Formula & System & Method & Remark & Transition level above valence band of 4H-SiC (+1/0) [eV] \\
\hline
a C dangling bond (backed by three Si) with As in place of the C near the interface of SiO2 on the polar faces of 4H-SiC & 0.9 Å into the 4H-SiC from interface 2, the C face, (000-1), of 4H-SiC against SiO2 & HISS & one site in one model; the same calculation in HSE06 missed its lab check & 0.11 \\